Task: estimate the the Bethe-Salpeter equation (on r²SCAN's bands) result for Na3VS4 (I-43m) (gap: G0W0).
Answer: S_1 exciton binding energy (BSE) 0.362 eV, energy of the first bright exciton relative to the lowest singlet 59 meV, total oscillator strength of the lowest bright exciton 1.48 per nm³, lowest bright exciton oscillator strength for optimally polarised light 1.5 per nm³ and ΔE_ST 120.0 meV

Task: estimate the the Bethe-Salpeter equation (on r²SCAN's bands) result for HfNCl (Pmmn).
Answer: S_1 exciton binding energy (BSE) 0.360 eV, energy of the first bright exciton relative to the lowest singlet exciton 0.000 meV, total oscillator strength of the lowest bright exciton 0.72 per nm³ and lowest bright exciton oscillator strength for optimally polarised light 2.2 per nm³

Q: What does the Bethe-Salpeter equation (on r²SCAN's bands) give for B2 RbCl?
A: The S_1 exciton binding energy (BSE) is 0.837 eV, the energy of the first bright exciton relative to the lowest singlet exciton is 0.000 meV, the E(first non-dark singlet) − E(S_1) is 0.000 meV, the total oscillator strength of the lowest bright exciton is 11.63 per nm³, the lowest bright exciton oscillator strength for optimally polarised light is 11.6 per nm³ and the ΔE_ST is 157.5 meV.

Q: What does the Bethe-Salpeter equation (on r²SCAN's bands) give for Sr(PF6)F (P2_1/c, No. 14) (gap: G0W0)?
A: The S_1 exciton binding energy (BSE) is 1.491 eV, the E(first non-dark singlet) − E(S_1) is 95 meV and the ΔE_ST is 217.0 meV.

Task: estimate the the Bethe-Salpeter equation (on r²SCAN's bands) result for SbSBr (Pnma, No. 62).
Answer: S_1 exciton binding energy (BSE) 0.197 eV, E(first non-dark singlet) − E(S_1) 53 meV and ΔE_ST 118.1 meV

Q: What does the Bethe-Salpeter equation (on r²SCAN's bands) give for BaSrHfZrO6 (P4mm)?
A: The S_1 exciton binding energy (BSE) is 0.402 eV, the energy of the first bright exciton relative to the lowest singlet exciton is 0.000 meV, the total oscillator strength of the lowest bright exciton is 0.43 per nm³, the lowest bright exciton oscillator strength for optimally polarised light is 0.6 per nm³ and the ΔE_ST is 41.2 meV.

Q: What does the Bethe-Salpeter equation (on r²SCAN's bands) give for ilmenite-type MgGeO3 (R-3, No. 148)?
A: The S_1 exciton binding energy (BSE) is 0.420 eV and the energy of the first bright exciton relative to the lowest singlet exciton is 0.000 meV.

Q: What does the Bethe-Salpeter equation (on r²SCAN's bands) give for MgB4O7 (R-3, No. 148) (gap: G0W0)?
A: The S_1 exciton binding energy (BSE) is 1.260 eV, the energy of the first bright exciton relative to the lowest singlet exciton is 0.000 meV, the E(first non-dark singlet) − E(S_1) is 0.000 meV, the total oscillator strength of the lowest bright exciton is 0.47 per nm³, the lowest bright exciton oscillator strength for optimally polarised light is 0.7 per nm³ and the ΔE_ST is 351.0 meV.

Task: estimate the the Bethe-Salpeter equation (on r²SCAN's bands) result for ScGe2Cl6F (P-6m2, No. 187).
Answer: S_1 exciton binding energy (BSE) 0.343 eV and ΔE_ST 0.200 meV

Task: estimate the the Bethe-Salpeter equation (on r²SCAN's bands) result for HP3-SiS2.
Answer: S_1 exciton binding energy (BSE) 0.191 eV and ΔE_ST 34.5 meV

Q: What does the Bethe-Salpeter equation (on r²SCAN's bands) give for KAcS2 (potassium actinium sulfide) (Fd-3m, No. 227)?
A: The S_1 exciton binding energy (BSE) is 0.400 eV, the energy of the first bright exciton relative to the lowest singlet exciton is 149 meV, the E(first non-dark singlet) − E(S_1) is 121 meV and the ΔE_ST is 80.2 meV.

Task: estimate the the Bethe-Salpeter equation (on r²SCAN's bands) result for double perovskite Ba2MgMoO6 (gap: HSE06).
Answer: S_1 exciton binding energy (BSE) 0.999 eV, energy of the first bright exciton relative to the lowest singlet exciton 602 meV, E(first non-dark singlet) − E(S_1) 602 meV, total oscillator strength of the lowest bright exciton 1.23 per nm³, lowest bright exciton oscillator strength for optimally polarised light 1.2 per nm³ and ΔE_ST 366.5 meV